Calculated properties

When a surface N atom (bonded to 4 Al; 2.2 Å below the surface's top heavy atom; one of 7 alike) of AlN(0001) with 3/4 ML of F (1 ML = one per top-layer Al atom) is calculated with r2SCAN+rVV10 (remark: the slab has an unscreened polarization field), the N-Al bond length (min) is 1.91 Å and the largest bond length d(N–Al) is 1.95 Å.